Simulation summary

With DFT-r2SCAN, we obtain for Co3Nb on an a-HfO2 substrate (remark: a learned potential made the glass) a work function of the separated electrode of 4.15 eV and a work of adhesion Wad for rigid separation of 2.33 J/m².

With DFT-r2SCAN, we obtain for Ta3Lu on an a-Al2O3 substrate (remark: a learned potential made the glass) a work function of the separated electrode of 3.10 eV and a work of adhesion Wad for rigid separation of 3.50 J/m².

Calculations on PbW on an a-ZrO2 substrate with DFT-r2SCAN (remark: a learned potential made the glass) yield a work function of the separated electrode of 3.98 eV and a work of adhesion Wad for rigid separation of 0.225 J/m².

With DFT-r2SCAN, we obtain for V3Cr on an a-ZrO2 substrate (remark: a learned potential made the glass) a work function of the separated electrode of 3.92 eV and a work of adhesion Wad for rigid separation of 3.43 J/m².

Calculations on Co3Ta on amorphous Al2O3 with DFT-r2SCAN (remark: a learned potential made the glass) yield a work function of the separated electrode of 4.25 eV and a work of adhesion Wad for rigid separation of 2.23 J/m².

Calculations on AlTc on amorphous ZrO2 with DFT-r2SCAN (remark: a learned potential made the glass) yield a work function of the separated electrode of 4.17 eV and a work of adhesion Wad for rigid separation of 2.58 J/m².

Calculations on Sn3Al on amorphous Al2O3 with DFT-r2SCAN (remark: a learned potential made the glass) yield a work function of the separated electrode of 4.20 eV and a work of adhesion Wad for rigid separation of 0.791 J/m².

Calculations on Al3Sr on amorphous ZrO2 with DFT-r2SCAN (remark: a learned potential made the glass) yield a work function of the separated electrode of 2.89 eV and a work of adhesion Wad for rigid separation of 2.02 J/m².

With DFT-r2SCAN, we obtain for PbSc on an a-Al2O3 substrate (remark: a learned potential made the glass) a work function of the separated electrode of 3.16 eV and a work of adhesion Wad for rigid separation of 1.86 J/m².

Calculations on Co3Hf on amorphous ZrO2 with DFT-r2SCAN (remark: a learned potential made the glass) yield a work function of the separated electrode of 3.92 eV and a work of adhesion Wad for rigid separation of 3.07 J/m².

Calculations on Au3Sn on amorphous Al2O3 with DFT-r2SCAN (remark: a learned potential made the glass) yield a work function of the separated electrode of 4.58 eV and a work of adhesion Wad for rigid separation of 0.625 J/m².

Calculations on MnSi on an a-Al2O3 substrate with DFT-r2SCAN (remark: a learned potential made the glass) yield a work function of the separated electrode of 4.62 eV and a work of adhesion Wad for rigid separation of 0.747 J/m².